DFT results

[PBEsol on HSE06 geometries] diamond cubic silicon, gold–carbon defect pair (Au_Si–C_Si), charge 0, spin 1/2, about Cs symmetry, nucleus: Si with 4 Si at 2.36 Å, 3.87 Å from the atom with the most spin (remark: the isotropic part lacks core polarization): Fermi-contact hyperfine coupling a for silicon-29 = -11.8 MHz, b(²⁹Si) (A∥ = a + 2b) = -3.14 MHz